Computed values

rev-vdW-DF2 gives rhombohedral InTe6Y3 in R3m, no. 160 (remark: doubtful: the gap is so narrow that the bands may be inverted) a directional harmonic mean hole mass ⟨1/mh*⟩⁻¹ of 0.477 m₀. r²SCAN+rVV10 gives tetragonal ordered CoIr2Ga0.5Al0.5 in P4/mmm, no. 123 an E_f of -0.32 eV atom⁻¹. PET-OMAD-S (machine-learned potential) predicts that B2 CuSc in Pm-3m, no. 221 has a polycrystalline longitudinal sound velocity of 5.152 km/s, a transverse wave speed cT in a polycrystalline solid of 2.734 km/s and a ΘD (elastic) of 357.1 K. HSE06+BSE predicts that tetragonal CaN2Si in I-42d, no. 122 has a lowest direct exciton binding energy of 0.639 eV, an energy of the first bright exciton of 4.958 eV and a n(589 nm) with excitonic effects of 2.213. r²SCAN gives an ultrathin sheet of FTl a calculated band gap of 4.08 eV. MACE-MPA-0 (machine-learned potential) predicts that Mg6SSeTe4 in P3m1 has a Hill shear modulus of 13.77 GPa, a Young's modulus E in the Hill approximation of 37.18 GPa, a stiffness matrix element C11 of 60.87 GPa, a stiffness matrix element C12 of 33.49 GPa, a stiffness matrix element C13 of 28.46 GPa and a stiffness matrix element C33 of 69.56 GPa. PBEsol gives rhombohedral Al4CoRh2Ru in R-3m, no. 166 an E_f of -0.88 eV atom⁻¹. r²SCAN gives Rh2Ir4In7Sn in Pm an average of the 8 shortest interatomic distances from the Ir site of 2.733 Å. PBEsol+SOC predicts that tetragonal Al4Co5Cu in P4/mmm, no. 123 (at 2.5 GPa) has a total magnetic moment per atom of 0.07 μB per atom. r²SCAN predicts that monoclinic ordered Mg0.25Hg0.25Zn0.375Cd0.125S in Pm, no. 6 has a median optical transition energy E_med of 6.348 eV. HSE06 predicts that SrCa3Ir2Ag2N2 in Cmmm has a calculated band gap of 0.00 eV. PET-OMat-S (machine-learned potential) predicts that hexagonal Mo3NiRu2 in P-6m2, no. 187 (remark: without LO-TO splitting) has a top zone-centre optical mode of 230 1/cm. PBEsol predicts that Sc4Pt3Zn in P4/mmm (+1.6% biaxial strain in the (001) plane) has a density of states N(E) averaged over approximately EF ± 0.2 eV of 0.575 states/eV per atom and an average in-plane normal stress (+ tensile, − compressive) of 2.587 GPa. HSE06 gives trigonal Cl6In2Ti in P-3m1, no. 164 a calculated smallest direct gap of 2.398 eV. evGW0@r²SCAN predicts that rhombohedral N3Rb in R-3m, no. 166 has a calculated band gap of 7.11 eV. rVV10 gives trigonal S3ScSi in P-31m, no. 162 a calculated band gap of 1.11 eV. vdW-DF2 predicts that C6H2Ga2Cl2O4 in P-1 (+0.8% uniaxial strain along [100]) has a calculated band gap of 1.34 eV. SCAN predicts that cubic Co2Mn in Fd-3m, no. 227 has a total magnetic moment per atom of 2.46 μB per atom. r²SCAN gives cubic O6Pb2SrTi in F-43m, no. 216 (remark: doubtful) a directional harmonic mean hole mass ⟨1/mh*⟩⁻¹ of 1.384 m₀. HSE06+D3 gives tetragonal C2HgN2 in I-42d, no. 122 (at 4 GPa) a unit-cell edge length a of 9.175 Å, a cell parameter along the c axis of 8.133 Å, a density of 4.901 g/cm^3, a mean NN distance of 1.329 Å, a smallest first-neighbour distance of nitrogen of 1.153 Å and a largest N–ligand distance in the first coordination shell of 1.153 Å. Experimentally, C2HgN2 (I-42d) at ambient pressure has a density of 3.996 g/cm³. Experimentally, C2HgN2 (tetragonal, I-42d) at ambient pressure has a = 9.68, c = 8.9 Å. r²SCAN gives Bi2AsSeCl in I-4m2 (at 2 GPa) a ΔV/V0 of -3.556 %. r²SCAN predicts that monoclinic B4TaV3 in Cm, no. 8 (Cm order) has a V/N of 9.6 Å3/atom. r²SCAN predicts that orthorhombic AgAu2CuIn4Te8 in Amm2, no. 38 (+1% biaxial strain in the (001) plane) has a unit-cell edge length a of 9.114 Å, a lattice parameter b of 9.131 Å, a cell parameter along the c axis of 12.65 Å, a density of 6.450 g/cm^3, a mean NN distance of 2.723 Å and a smallest first-neighbour distance of silver of 2.762 Å. HSE06 gives monoclinic AuP2Si4 in C2/m, no. 12 an E_f of 0.13 eV atom⁻¹.